Task: estimate the r²SCAN+rVV10 result for the reaction SiH4(g) → SiH3* + H* (dissociative adsorption) at neighbouring atoms of two dimers in one row (bare Ge and bare Ge) on clean Ge(001)-(2×1) surface (lateral cell area of 2.56 nm²).
Answer: Si-Ge bond length of the newly formed bond in the product 2.37 angstrom and H-Ge bond length of the newly formed bond in the product 1.55 angstrom